First-principles data

* monoclinic TiVS3Se (Cm, No. 8): vdW-DF-cx+SOC calculated bandgap 0.00 eV
* rhombohedral BiSc3S2Te4 (R3m, No. 160): rVV10 calculated minimum direct band gap 0.928 eV
* tetragonal strontium silver copper germanide SrAgCuGe2 (I-4m2, No. 119): hybrid DFT (HSE06) bulk modulus B_0 69 GPa
* rhombohedral vanadium iron fluoride VFeF6 (R-3, No. 148): PBEsol+SOC magnetic moment per atom 0.37 μB per atom
* monoclinic ordered VSe1.25S0.75 (Cm, No. 8): vdW-DF2 magnetic moment per atom 0.34 μB per atom
* orthorhombic LuTaN2O (Pmc21, No. 26): DFT-PBEsol (remark: without LO-TO splitting) highest-frequency Γ mode without LO–TO splitting 915 cm^-1
* cubic MgScPtAu intermetallic (F-43m, No. 216), on the lattice of MgScPtCu: DFT (r2SCAN) (remark: without LO-TO splitting) highest-frequency Γ mode without LO–TO splitting 301 cm^-1
* monoclinic magnesium vanadium oxide Mg3VO4 (P2/c, No. 13), -2.4% biaxial strain in the (100) plane: GW (G₀W₀@r2SCAN) calculated minimum direct band gap 3.527 eV
* tetragonal ordered WGe0.5Si1.5 (P4/mmm, No. 123): PET-OMAD-S (machine-learned potential) mean atomic volume 13.8 Å^3/atom
* tetragonal strontium copper gold oxide Sr2CuAuO4 (P4/mmm, No. 123): LAK mean density of states in a window of roughly ±0.2 eV centred on E_F 0.546 states/eV per atom, degree of spin polarisation around E_F -60.29 %, maximum local spin moment 0.100 μ_B
* orthorhombic cesium magnesium gold sulfide CsMgAuS2 (Cmme, No. 67): DFT (r2SCAN) electron band mass 0.45 m_0
* Mg4Hg2TeS5 (P1): hybrid DFT (HSE06) ω_max(Γ) of the simulation cell 357.6 cm^-1, E_mix (ref. Mg2HgTe3 and Mg2HgS3, both Cc) 27.97 meV/atom
* monoclinic barium nickel silicide BaNi2Si2 (C2/m, No. 12): MACE-MPA-0 (machine-learned potential) softest optical mode frequency at q = 0 (negative if unstable) 55.50 cm^-1
* AgZn2GaTe4 (I-42m): DFT (r2SCAN) enthalpy of formation -0.45 eV/atom
* Y2TaNbO8 (C2): PET-OMAD-S (machine-learned potential) mean atomic volume 12.1 Å^3/atom
* InSnS3 (P-31m): r2SCAN+D3(BJ) (remark: without LO-TO splitting) highest-frequency Γ mode without LO–TO splitting 349 cm^-1
* orthorhombic SiCN2 (Pmn21, No. 31): DFT-PBEsol average electronic part of the relative permittivity 5.687, long-wavelength refractive index n_∞ averaged over polarisation directions 2.385
* BaZn (Pm-3m): DFT-PBEsol mean density of states in a window of roughly ±0.4 eV centred on E_F 0.810 states/eV per atom, direction-averaged Drude plasma frequency 5.081 eV, ρ × λ (directional average) 12.89 10⁻¹⁶ Ω m²
* tetragonal Ta3Pb intermetallic (P4/mmm, No. 123): HISS calculated bandgap 0.00 eV; vs observed: Ta3Pb (Pm-3n): band gap = 0 eV (a metal, no gap)
* tetragonal ruthenium zinc gallium germanide Ru4Zn2GaGe (P4/mmm, No. 123): r2SCAN+D3(BJ)-ATM mean density of states in a window of roughly ±0.2 eV centred on E_F 1.025 states/eV per atom
* tetragonal potassium calcium bismuth arsenide K2Ca2BiAs (P4mm, No. 99), -0.75% biaxial strain in the (001) plane: DFT (r2SCAN) softest optical mode frequency at q = 0 (negative if unstable) 46.23 cm^-1, average electronic part of the relative permittivity 5.705, long-wavelength refractive index n_∞ averaged over polarisation directions 2.388
* orthorhombic indium gallium aluminum nitride InGa3Al2N6 (Pmm2, No. 25): DFT-PBEsol ε_s 10.4
* monoclinic magnesium gallium silicide Mg2GaSi (C2, No. 5): DFT (r2SCAN) mean atomic volume 19.2 Å^3/atom
* BaCa2FeO5 (Immm): PET-OMat-S (machine-learned potential) Θ_D (elastic) 456.2 K